Task: estimate the SevenNet-l3i5 (machine-learned potential) result for YAgO [P4/nmm] (at the lattice parameters of LaAgO).
Answer: lowest optical phonon frequency at Γ (imaginary shown as negative) -26.27 1/cm

Task: estimate the DFT-PBEsol result for AuIn2 [Fm-3m].
Answer: lowest optical phonon frequency at Γ (imaginary shown as negative) 115.8 1/cm

Q: What does rVV10 give for TiPtS3Te [P3m1] (on the lattice of ZrPtS3Te) (remark: doubtful)?
A: The lowest optical phonon frequency at Γ (imaginary shown as negative) is -91.46 1/cm.

Q: What does DFT-PBEsol give for Na2PbI4 [Cmmm]?
A: The lowest optical phonon frequency at Γ (imaginary shown as negative) is 30.14 1/cm, the ⟨ε_∞⟩ is 4.425 and the direction-averaged n(0) is 2.103.

Q: What does DFT (LDA) give for Ta3Tl [P4/mmm]?
A: The lowest optical phonon frequency at Γ (imaginary shown as negative) is 108.3 1/cm.

Q: What does DFT-r2SCAN give for rubidium lithium molybdate [I-4]?
A: The lowest optical phonon frequency at Γ (imaginary shown as negative) is 76.75 1/cm, the ⟨ε_∞⟩ is 2.526, the direction-averaged n(0) is 1.589 and the birefringence Δn (n_e − n_o) is 0.009.

Task: estimate the r2SCAN+rVV10 result for Nb3Se2 [I4/mmm].
Answer: lowest optical phonon frequency at Γ (imaginary shown as negative) 59.19 1/cm

Task: estimate the DFT (LDA) result for Ag2TeI6 [P-31m].
Answer: lowest optical phonon frequency at Γ (imaginary shown as negative) 13.05 1/cm

Q: What does N12 give for ZnSc2InN [P4/mmm] (at the lattice parameters of MgSc2InN)?
A: The lowest optical phonon frequency at Γ (imaginary shown as negative) is 57.29 1/cm.

Q: What does DFT-PBEsol give for AuCl [I41/amd] (+3% biaxial strain in the (001) plane)?
A: The lowest optical phonon frequency at Γ (imaginary shown as negative) is 27.46 1/cm.

Q: What does DFT-HSE06 give for RbK4CuO2S [P4/mmm]?
A: The lowest optical phonon frequency at Γ (imaginary shown as negative) is 51.19 1/cm.

Q: What does MACE-MPA-0 (machine-learned potential) give for VWSi2C4 [P3m1] (at the lattice parameters of NbWSi2C4)?
A: The lowest optical phonon frequency at Γ (imaginary shown as negative) is 48.71 1/cm.